Q: What does DFT-r2SCAN give for Fe$_{2}$Pt$_{5}$Al intermetallic (Pbam)?
A: The magnitude of m$_{s}$(Fe) with SOC is 3.45 Bohr magnetons.